Compound	Case	Functional	Remark	ν̃_harm [cm-1]
α-cristobalite SiO<sub>2</sub>(101) slab bearing 4.9 single silanols (≡Si-OH) per square nanometer of surface	band of the torsion of OH bonded to Hf (one mode per cell) at the reacting site after the step Hf-O-H* + Ti(OMe)4 → Hf-O-Ti(OMe)3* + MeOH (earlier: HfCl4 binds at O-H and loses Cl as HCl, then H2O replaces the grafted group's Cl with OH, releasing HCl (three times)), 1.6 nm² surface cell	r²SCAN+rVV10	such values missed their lab check in r2SCAN+rVV10; the product may have lower forms; less sure, as it couples to atoms that were held	369